DFT results

LAK gives RbSe<sub>4</sub>TlY<sub>2</sub> [No. 187] an electron effective mass of 0.76 m_e.

HSE06 predicts that monoclinic ordered K0.5Rb2.5AgBr2 [C2/m] (-0.75% uniaxial deformation along [100]) has an electron effective mass of 0.62 m_e.

rev-vdW-DF2 gives ZnAl2Se4 [R-3m] (+2% biaxial strain in the (0001) plane) an electron effective mass of 0.14 m_e.

r2SCAN+D3(BJ) predicts that HgN<sub>3</sub> [No. 14] (at 0.5 GPa) has an electron effective mass of 1.51 m_e.

r2SCAN predicts that BaPdSe2O6 [C2/c] (remark: doubtful) has an electron effective mass of 3.09 m_e.

rev-vdW-DF2 gives CFN [No. 44] an electron effective mass of 0.80 m_e.

LDA predicts that LiNCO [R3m] has an electron effective mass of 0.68 m_e.

mBJ gives La<sub>2</sub>NaTe<sub>4</sub>Tl [No. 10] (remark: doubtful) an electron effective mass of 0.94 m_e.

rMS-RPBEl gives CaCl<sub>6</sub>KNaSr [No. 146] an electron effective mass of 0.47 m_e.

MS-PBEl predicts that ClHOSr [No. 186] (+2.25% biaxial strain in the (11-20) plane, other dimensions held) has an electron effective mass of 0.45 m_e.

PBEsol predicts that Cu3TaS3Te [R3m] (+2% uniaxial strain along [1-100]) has an electron effective mass of 1.15 m_e.

r2SCAN+D4 predicts that AsCaGaO [No. 186] (+0.75% shear strain between [0001] and [1-100]) (remark: doubtful) has an electron effective mass of 0.29 m_e.